Calculated properties

Task: estimate the r²SCAN+D3(BJ) result for Ta2ZnBrCl5 in Cm.
Answer: mean Br–neighbor distance (3 nearest neighbors) 2.668 Å and mean Cl–neighbor distance (3 nearest neighbors) 2.506 Å

Q: What does r²SCAN+D3(BJ) give for Li2IrI5Br in Cm?
A: The mean Br–neighbor distance (3 nearest neighbors) is 2.601 Å and the mean I–neighbor distance (3 nearest neighbors) is 2.829 Å.